{"formula": "HgIn", "sg": "R-3m", "xc": "r2SCAN + Boltzmann transport with electron-phonon scattering", "remark": "this method missed its lab check on Hall coefficients for a constant mean free path", "ordinary low-field Hall coefficient RH for B ∥ a at 295 K (negative for electrons) [×10⁻¹⁰ m³/C]": -0.879, "weak-field ordinary Hall constant at 295 K for a c-axis field (positive if hole-like) [×10⁻¹⁰ m³/C]": -0.436, "ordinary Hall coefficient R0 in the weak-field limit at 295 K, averaged over directions (negative for electron-like carriers) [×10⁻¹⁰ m³/C]": -0.731, "phonon-limited Hall mobility at 295 K from direction-averaged transport coefficients [cm²/Vs]": 4.6}